C1 Y2 Zn1 (#194) / DFT-r2SCAN / cell volume per atom: 21 Å³/atom
Eu1 Sn2 Zn2 (#129) / DFT-r2SCAN / distance between the nearest zinc and tin atoms: 2.58 angstrom / distance between the nearest europium and tin atoms: 3.49 angstrom
ZnScTe (R-3m) / r2SCAN+rVV10 / calculated E_g^SOC: 0.00 eV
LaMn2Rh3 (P6/mmm) / DFT-r2SCAN / bare intraband plasma frequency ħω_p: 3.32 eV / smallest principal Drude plasma energy ħω_p: 2.92 eV / lowest plasmon energy ħω_pl: 9.55 eV / LSPR quality factor −ε′/ε″ (λ = 633 nm): 0.27 / solar absorptance of an opaque sample: 37 % / VLT (10 nm film): 23 %